| crystal | symmetry | case | theory | remark | calculated band gap [eV] |
|---|---|---|---|---|---|
| orthorhombic potassium copper niobium selenide (K2CuNbSe4) | Fddd, #70 | (100) surface plane, thickness t = 7.1 Å | BEEF-vdW | doubtful: a missing or small moment may come from starting with too little spin, or none | 0.0 |
| Sn2NiF6 | P-3 | - | r2SCAN+rVV10 | - | 2.8 |
| hexagonal WNi2 intermetallic | P6/mmm, #191 | (10-10) surface plane, thickness t = 3.5 Å | HISS | - | 0.0 |
| cubic ZrCoNiSn intermetallic | F-43m, #216 | (110) surface plane, thickness t = 4.4 Å | DFT-PBEsol | - | 0.0 |
| RbK2PtO4 | I-4m2 | - | r2SCAN+D3(BJ)-ATM | - | 0.0 |
| monoclinic ordered MoSSe0.5Te0.5 | Pm, #6 | - | HSE06+D3(BJ) | - | 1.2 |
| orthorhombic AlCuSeTe | I2_12_12_1, #24 | - | evGW@r2SCAN | - | 1.7 |
| (010)-oriented monoclinic ordered Mg0.5Cd0.5Te surface | C2/m, #12 | thickness t = 10.5 Å | DFT-r2SCAN | - | 0.0 |